Q: What does r2SCAN give for orthorhombic ordered MnAl1.5Ga1.5 (C222)?
A: The Debye temperature from elastic constants is 387.9 K.